At the DD-PBE0 on HSE06 geometries level, the O_As–S_As pair in zinc-blende gallium(III) arsenide (charge +1, spin 1/2, about Cs symmetry, nucleus: Ga with 2 As at 2.48 Å and 1 S at 2.50 Å, with the most spin) (remark: this charge is never the stable one; the isotropic part lacks core polarization) shows an isotropic ⁶⁹Ga hyperfine coupling a of 2318 MHz and an axial ⁶⁹Ga hyperfine coupling b (A∥ = a + 2b) of 68.4 MHz.
At the HSE06 level, the C_O–Mg_Ga pair in β-gallia (C2/m) (charge +2, spin 1/2, on the O site with 3 Ga at a mean 1.91 Å and the Ga site with 6 O at a mean 2.00 Å, about C1 symmetry, nucleus: Ga with 4 O at 1.79 to 1.94 Å, 2.67 Å from the atom with the most spin) (remark: the isotropic part lacks core polarization) shows an isotropic ⁶⁹Ga hyperfine coupling a of 77.4 MHz and an axial ⁶⁹Ga hyperfine coupling b (A∥ = a + 2b) of 4.67 MHz.
According to PBEsol on HSE06 geometries, the Mn_Ga–H_i pair in alpha-gallium(III) nitride (charge +1, spin 2, about Cs symmetry, nucleus: Ga with 4 N at 1.93 to 1.95 Å, 3.32 Å from the atom with the most spin, mean of 2 alike) (remark: the isotropic part lacks core polarization) has an isotropic ⁶⁹Ga hyperfine coupling a of 22.2 MHz and an axial ⁶⁹Ga hyperfine coupling b (A∥ = a + 2b) of 1.42 MHz.
At the PBEsol on HSE06 geometries level, Sn_P in 3C-gallium(III) phosphide (charge 0, spin 1/2, about C1 symmetry, nucleus: Ga with 3 P at 2.35 to 2.36 Å and 1 Sn at 2.52 Å, 2.52 Å from the atom with the most spin) (remark: the isotropic part lacks core polarization) shows an isotropic ⁶⁹Ga hyperfine coupling a of -31.0 MHz and an axial ⁶⁹Ga hyperfine coupling b (A∥ = a + 2b) of -0.81 MHz.